Computed values

Crystal & Space group & Case & Theory & Remark & Energy difference ΔE with respect to the R3m phase [meV atom⁻¹] \\
\hline
4H-silicon carbide & No. 186 & initial structure: P63mc, variant 1 & TPSS & doubtful: it includes the strain energy of another functional's geometry & -0.01 \\
zinc-blende ZnS & No. 216 & - & LAK & doubtful: it includes the strain energy of another functional's geometry & 0.55 \\